Computed values

| Crystal | System | Method | Remark | log₁₀ of the equilibrium fractional surface coverage of the undissociated molecule at 250 °C, reactions excluded |
|---|---|---|---|---|
| a-Si3N4 surface bearing 4.3 NH2 groups and 4.3 NH groups per nm² | dimethylbis(methylcyclopentadienyl)hafnium adsorbed, 2.33 nm² surface unit cell, gas-phase pressure of 10 Pa | transition-state theory on optB88-vdW//r2SCAN+rVV10 | not checked against measurements; one patch of a glass that a learned potential made; the slab has a lower form | -5.2 |